PBEsol run on Zn3CaO4 in P3m1 (remark: without LO-TO splitting) finished: maximum zone-center phonon frequency (no LO-TO splitting) = 589 cm-1